Computed values

[GGA-PBEsol] Ca and Si co-doped wurtzite GaN (4.17% and 4.17% of cation sites, respectively), stress-free, Ga44Ca2Si2N48 SQS supercell, one configuration, monodomain (remark: not checked against measurements): e33 piezoelectric coefficient = 0.78 C/m², e31 piezoelectric coefficient = -0.42 C/m², e15 piezoelectric coefficient = -0.31 C/m², piezoelectric modulus e31,f of a laterally clamped film = -0.64 C/m²
[r²SCAN+rVV10] SiBCN (amorphous, 8 at% H, model formula Si28B24N54C8H10), one Ar atom (remark: not checked against measurements; the glass is a bond-switching model; in some cells counted from a lower form of the glass): median percolation barrier for diffusion through 5 glass cells, each measured from its deepest site = 1.81 eV, migration energy Em including zero-point energy (highest point of the easiest path across the glass, relative to the most stable site, 5-cell median) = 1.82 eV
[r²SCAN] β-Si3N4 (space group P63/m), Mg_Si center, charge -2, atom: Si with 4 N at 1.65 to 1.75 Å, 2.9 Å from the defect: ground-state q_Bader(Si) = 3.09 e, defect-induced change in the Bader charge on silicon = 0.01 e
[harmonic transition-state theory on RPBE//rev-vdW-DF2] the reaction Ti(CH3CH(CH3)O)2* + H* → Ti(CH3CH(CH3)O)* + CH3CH(CH3)OH* on Si-terminated C49-TiSi2(021) (axes a < c < b) (remark: the surface itself rearranges; only an estimate, as no saddle converged): log10 of the forward rate constant in s⁻¹ at 200 °C, per site at unit coverages = 1.4, log10 of the forward rate constant in s⁻¹ at 300 °C, per site at unit coverages = 3.7, log10 of the forward rate constant in s⁻¹ at 400 °C, per site at unit coverages = 5.3